hexagonal Ba₃Rh₂MoO₉ (P6₃/mmc)
functional: r2SCAN shifted to the HSE06 gap
refractive index at 589 nm (across c): 2.93
refractive index at 589 nm (along c): 3.07

orthorhombic NdBO₃ (Pnma)
functional: r2SCAN shifted to the HSE06 gap
refractive index at 589 nm (along a): 1.81
refractive index at 589 nm (along b): 1.89
refractive index at 589 nm (along c): 1.89
observed: refractive index 1.903 (at 589 nm, greatest principal value)

monoclinic Ba₃Si₃ON₅Cl (Cc)
functional: r2SCAN shifted to the HSE06 gap
refractive index at 589 nm (along b): 2.04
refractive index at 589 nm (nearly perpendicular to the bc plane): 2.05
refractive index at 589 nm (at 4° from c): 2.08

MnZrF6 (C2/m)
functional: r2SCAN+U+rVV10 shifted to the HSE06 gap
refractive index at 589 nm (along b): 1.49
refractive index at 589 nm (at 39° from c): 1.54
refractive index at 589 nm (at 51° from a): 1.57

triclinic KTlGeSeS₂ (P1̄)
functional: r2SCAN+rVV10 shifted to the HSE06 gap
refractive index at 589 nm (at 6° from a): 2.42
refractive index at 589 nm (at 39° from b): 2.57
refractive index at 589 nm (at 34° from c): 2.72

Mg4TiN4 (P-1)
functional: r2SCAN shifted to the HSE06 gap
refractive index at 589 nm (at 38° from a): 2.38
refractive index at 589 nm (at 22° from b): 2.39
refractive index at 589 nm (at 40° from c): 2.48

tetragonal NaMnAs (P4/nmm)
functional: r2SCAN shifted to the HSE06 gap
refractive index at 589 nm (across c): 3.70
refractive index at 589 nm (along c): 3.35

rhombohedral CoMn₃O₈ (R3̄m)
functional: r2SCAN+U+rVV10 shifted to the HSE06 gap
refractive index at 589 nm (across c): 2.96
refractive index at 589 nm (along c): 2.32

monoclinic La₂Cl₃ (C2/m)
functional: r2SCAN+rVV10 shifted to the HSE06 gap
refractive index at 589 nm (along b): 2.32
refractive index at 589 nm (at 27° from c): 2.09
refractive index at 589 nm (at 53° from a): 2.57

triclinic C₂O₃F₆ (P1̄)
functional: r2SCAN+rVV10 shifted to the HSE06 gap
refractive index at 589 nm (at 53° from c): 1.37
refractive index at 589 nm (at 38° from c): 1.40
refractive index at 589 nm (at 42° from a): 1.50

triclinic TeBr₂ (P1)
functional: r2SCAN shifted to the HSE06 gap+SOC
refractive index at 589 nm (at 18° from a): 3.29
refractive index at 589 nm (at 24° from c): 3.30
refractive index at 589 nm (nearly perpendicular to the ac plane): 3.61

Np(IO3)4 (P42/n)
functional: r2SCAN+rVV10 shifted to the HSE06 gap
refractive index at 589 nm (across c): 2.02
refractive index at 589 nm (along c): 2.11